DFT results

At the r2SCAN + Boltzmann transport with a constant mean free path level, CoBe12 [I4/mmm, No. 139] (cell and coordinates from the r²SCAN meta-GGA) (remark: not checked against measurements) shows a three-axis average of the transverse orbital MR at a field-mean free path product of 100 T nm of 0.92 %, a three-axis average of the transverse orbital MR at a field-mean free path product of 1000 T nm of 25 %, an orbital LMR at B × MFP = 100 T nm (mean of three axes) of 0.34 % and an orbital LMR at B × MFP = 1000 T nm (mean of three axes) of 4.7 %. According to HSE06 + Boltzmann transport with a constant mean free path, Ca3Hg2 [P4/mbm] (r2SCAN structure) (remark: not checked against measurements) has a three-axis average of the transverse orbital MR at a field-mean free path product of 100 T nm of 4.9 %, a three-axis average of the transverse orbital MR at a field-mean free path product of 1000 T nm of 66 %, an orbital LMR at B × MFP = 100 T nm (mean of three axes) of 2.0 % and an orbital LMR at B × MFP = 1000 T nm (mean of three axes) of 23 %. According to LAK + Boltzmann transport with a constant mean free path, YNi2B2 [C2/c, No. 15] (crystal structure from r²SCAN, cell edges b, c, a in order of increasing length) (remark: not checked against measurements) has a three-axis average of the transverse orbital MR at a field-mean free path product of 100 T nm of 1.3 %, a three-axis average of the transverse orbital MR at a field-mean free path product of 1000 T nm of 43 %, an orbital LMR at B × MFP = 100 T nm (mean of three axes) of 0.64 % and an orbital LMR at B × MFP = 1000 T nm (mean of three axes) of 17 %. At the r2SCAN + Boltzmann transport with a constant mean free path level, Zr5Ni4Al [P4/m, No. 83] (cell and coordinates from the r²SCAN meta-GGA) (remark: not checked against measurements) shows a three-axis average of the transverse orbital MR at a field-mean free path product of 100 T nm of 1.3 %, a three-axis average of the transverse orbital MR at a field-mean free path product of 1000 T nm of 39 %, an orbital LMR at B × MFP = 100 T nm (mean of three axes) of 0.63 % and an orbital LMR at B × MFP = 1000 T nm (mean of three axes) of 15 %. At the HSE06 + Boltzmann transport with a constant mean free path level, Hf3Ni2Si3 [Cmcm, No. 63] (structure optimized with r2SCAN, axes chosen so that c > b > a) (remark: not checked against measurements) shows a three-axis average of the transverse orbital MR at a field-mean free path product of 100 T nm of 1.2 %, a three-axis average of the transverse orbital MR at a field-mean free path product of 1000 T nm of 21 %, an orbital LMR at B × MFP = 100 T nm (mean of three axes) of 0.41 % and an orbital LMR at B × MFP = 1000 T nm (mean of three axes) of 8.7 %. At the HSE06 + Boltzmann transport with a constant mean free path level, D019 Al3Y (cell and coordinates from the r²SCAN meta-GGA) (remark: not checked against measurements) shows a three-axis average of the transverse orbital MR at a field-mean free path product of 100 T nm of 2.6 %, a three-axis average of the transverse orbital MR at a field-mean free path product of 1000 T nm of 59 %, an orbital LMR at B × MFP = 100 T nm (mean of three axes) of 1.4 % and an orbital LMR at B × MFP = 1000 T nm (mean of three axes) of 31 %. According to r2SCAN + Boltzmann transport with a constant mean free path, MgZn2-type Li2Ca (cell and coordinates from the r²SCAN meta-GGA) (remark: not checked against measurements) has a three-axis average of the transverse orbital MR at a field-mean free path product of 100 T nm of 7.5 %, a three-axis average of the transverse orbital MR at a field-mean free path product of 1000 T nm of 110 %, an orbital LMR at B × MFP = 100 T nm (mean of three axes) of 3.8 % and an orbital LMR at B × MFP = 1000 T nm (mean of three axes) of 42 %. At the r2SCAN+SOC + Boltzmann transport with a constant mean free path level, Zr5Pb3Te [P6_3/mcm, No. 193] (cell and coordinates from the r²SCAN meta-GGA) (remark: not checked against measurements) shows a three-axis average of the transverse orbital MR at a field-mean free path product of 100 T nm of 3.2 %, a three-axis average of the transverse orbital MR at a field-mean free path product of 1000 T nm of 120 %, an orbital LMR at B × MFP = 100 T nm (mean of three axes) of 1.3 % and an orbital LMR at B × MFP = 1000 T nm (mean of three axes) of 38 %. According to r2SCAN + Boltzmann transport with a constant mean free path, half-Heusler MgPdSb [F-43m] (r2SCAN structure) (remark: not checked against measurements) has a three-axis average of the transverse orbital MR at a field-mean free path product of 100 T nm of 0.72 %, a three-axis average of the transverse orbital MR at a field-mean free path product of 1000 T nm of 20 %, an orbital LMR at B × MFP = 100 T nm (mean of three axes) of 0.83 % and an orbital LMR at B × MFP = 1000 T nm (mean of three axes) of 19 %. According to HSE06 + Boltzmann transport with a constant mean free path, BaPdGe3 [I4mm, No. 107] (cell and coordinates from the r²SCAN meta-GGA) (remark: not checked against measurements) has a three-axis average of the transverse orbital MR at a field-mean free path product of 100 T nm of 1.5 %, a three-axis average of the transverse orbital MR at a field-mean free path product of 1000 T nm of 43 %, an orbital LMR at B × MFP = 100 T nm (mean of three axes) of 0.73 % and an orbital LMR at B × MFP = 1000 T nm (mean of three axes) of 15 %. According to PBEsol + Boltzmann transport with a constant mean free path, HfIrSn [P-62m, No. 189] (cell and coordinates from the r²SCAN meta-GGA) (remark: not checked against measurements) has a three-axis average of the transverse orbital MR at a field-mean free path product of 100 T nm of 0.77 %, a three-axis average of the transverse orbital MR at a field-mean free path product of 1000 T nm of 37 %, an orbital LMR at B × MFP = 100 T nm (mean of three axes) of 0.33 % and an orbital LMR at B × MFP = 1000 T nm (mean of three axes) of 9.2 %. According to PBEsol + Boltzmann transport with a constant mean free path, CeCo4B4-type LuRh4B4 (cell and coordinates from the r²SCAN meta-GGA) (remark: not checked against measurements) has a three-axis average of the transverse orbital MR at a field-mean free path product of 100 T nm of 2.0 %, a three-axis average of the transverse orbital MR at a field-mean free path product of 1000 T nm of 40 %, an orbital LMR at B × MFP = 100 T nm (mean of three axes) of 0.96 % and an orbital LMR at B × MFP = 1000 T nm (mean of three axes) of 17 %. According to r2SCAN + Boltzmann transport with a constant mean free path, LiPdIn2 [Fm-3m, No. 225] (cell and coordinates from the r²SCAN meta-GGA) (remark: not checked against measurements) has a three-axis average of the transverse orbital MR at a field-mean free path product of 100 T nm of 0.91 %, a three-axis average of the transverse orbital MR at a field-mean free path product of 1000 T nm of 24 %, an orbital LMR at B × MFP = 100 T nm (mean of three axes) of 0.51 % and an orbital LMR at B × MFP = 1000 T nm (mean of three axes) of 17 %. According to LAK + Boltzmann transport with a constant mean free path, hexagonal close-packed Zn (cell and coordinates from the r²SCAN meta-GGA) (remark: not checked against measurements) has a three-axis average of the transverse orbital MR at a field-mean free path product of 100 T nm of 1.3 %, a three-axis average of the transverse orbital MR at a field-mean free path product of 1000 T nm of 31 %, an orbital LMR at B × MFP = 100 T nm (mean of three axes) of 0.30 % and an orbital LMR at B × MFP = 1000 T nm (mean of three axes) of 10 %. At the r2SCAN + Boltzmann transport with a constant mean free path level, PbTaSe2 [P-6m2, No. 187] (cell and coordinates from the r²SCAN meta-GGA) (remark: not checked against measurements; the lattice has imaginary phonons at 295 K in one or more functionals) shows a three-axis average of the transverse orbital MR at a field-mean free path product of 100 T nm of 0.55 %, a three-axis average of the transverse orbital MR at a field-mean free path product of 1000 T nm of 19 %, an orbital LMR at B × MFP = 100 T nm (mean of three axes) of 0.14 % and an orbital LMR at B × MFP = 1000 T nm (mean of three axes) of 1.7 %. According to PBEsol + Boltzmann transport with a constant mean free path, LuRu3B2 [P6/mmm, No. 191] (cell and coordinates from the r²SCAN meta-GGA) (remark: not checked against measurements) has a three-axis average of the transverse orbital MR at a field-mean free path product of 100 T nm of 1.7 %, a three-axis average of the transverse orbital MR at a field-mean free path product of 1000 T nm of 38 %, an orbital LMR at B × MFP = 100 T nm (mean of three axes) of 0.93 % and an orbital LMR at B × MFP = 1000 T nm (mean of three axes) of 17 %. At the LAK + Boltzmann transport with a constant mean free path level, Cu3AsS4 [P-43m] (r2SCAN structure) (remark: not checked against measurements) shows a three-axis average of the transverse orbital MR at a field-mean free path product of 100 T nm of 1.8 %, a three-axis average of the transverse orbital MR at a field-mean free path product of 1000 T nm of 59 %, an orbital LMR at B × MFP = 100 T nm (mean of three axes) of 1.5 % and an orbital LMR at B × MFP = 1000 T nm (mean of three axes) of 26 %. According to HSE06 + Boltzmann transport with a constant mean free path, B2 ScIr (cell and coordinates from the r²SCAN meta-GGA) (remark: not checked against measurements) has a three-axis average of the transverse orbital MR at a field-mean free path product of 100 T nm of 4.7 %, a three-axis average of the transverse orbital MR at a field-mean free path product of 1000 T nm of 120 %, an orbital LMR at B × MFP = 100 T nm (mean of three axes) of 0.39 % and an orbital LMR at B × MFP = 1000 T nm (mean of three axes) of 2.9 %. At the r2SCAN+SOC + Boltzmann transport with a constant mean free path level, Ni3AuSi6 [R-3m, No. 166] (cell and coordinates from the r²SCAN meta-GGA) (remark: not checked against measurements) shows a three-axis average of the transverse orbital MR at a field-mean free path product of 100 T nm of 1.2 %, a three-axis average of the transverse orbital MR at a field-mean free path product of 1000 T nm of 48 %, an orbital LMR at B × MFP = 100 T nm (mean of three axes) of 1.0 % and an orbital LMR at B × MFP = 1000 T nm (mean of three axes) of 33 %. According to PBEsol + Boltzmann transport with a constant mean free path, Y5Si3H [P6_3/mcm, No. 193] (cell and coordinates from the r²SCAN meta-GGA) (remark: not checked against measurements; a lower, magnetic state may exist) has a three-axis average of the transverse orbital MR at a field-mean free path product of 100 T nm of 2.2 %, a three-axis average of the transverse orbital MR at a field-mean free path product of 1000 T nm of 64 %, an orbital LMR at B × MFP = 100 T nm (mean of three axes) of 0.66 % and an orbital LMR at B × MFP = 1000 T nm (mean of three axes) of 15 %. At the HSE06 + Boltzmann transport with a constant mean free path level, Os4Al13 [C2/m, No. 12] (crystal structure from r²SCAN, cell edges b, c, a in order of increasing length) (remark: not checked against measurements) shows a three-axis average of the transverse orbital MR at a field-mean free path product of 100 T nm of 1.9 %, a three-axis average of the transverse orbital MR at a field-mean free path product of 1000 T nm of 53 %, an orbital LMR at B × MFP = 100 T nm (mean of three axes) of 0.93 % and an orbital LMR at B × MFP = 1000 T nm (mean of three axes) of 21 %. At the LAK + Boltzmann transport with a constant mean free path level, LaNi2Si [R-3m, No. 166] (cell and coordinates from the r²SCAN meta-GGA) (remark: not checked against measurements) shows a three-axis average of the transverse orbital MR at a field-mean free path product of 100 T nm of 1.0 %, a three-axis average of the transverse orbital MR at a field-mean free path product of 1000 T nm of 23 %, an orbital LMR at B × MFP = 100 T nm (mean of three axes) of 0.52 % and an orbital LMR at B × MFP = 1000 T nm (mean of three axes) of 14 %. At the LAK + Boltzmann transport with a constant mean free path level, Li2AuIn [F-43m, No. 216] (cell and coordinates from the r²SCAN meta-GGA) (remark: not checked against measurements) shows a three-axis average of the transverse orbital MR at a field-mean free path product of 100 T nm of 0.42 %, a three-axis average of the transverse orbital MR at a field-mean free path product of 1000 T nm of 17 %, an orbital LMR at B × MFP = 100 T nm (mean of three axes) of 0.32 % and an orbital LMR at B × MFP = 1000 T nm (mean of three axes) of 9.6 %. According to PBEsol + Boltzmann transport with a constant mean free path, SrAu2Ga2 [P4/nmm] (r2SCAN structure) (remark: not checked against measurements) has a three-axis average of the transverse orbital MR at a field-mean free path product of 100 T nm of 2.9 %, a three-axis average of the transverse orbital MR at a field-mean free path product of 1000 T nm of 83 %, an orbital LMR at B × MFP = 100 T nm (mean of three axes) of 1.1 % and an orbital LMR at B × MFP = 1000 T nm (mean of three axes) of 16 %.